{"compound": "monoclinic vanadium(IV) oxyfluoride", "space_group": "Cc", "method": "r2SCAN+U", "bulk modulus [GPa]": 34}
{"compound": "hexagonal Ti3PdC2", "space_group": "P6_3/mmc", "method": "r2SCAN", "bulk modulus [GPa]": 198}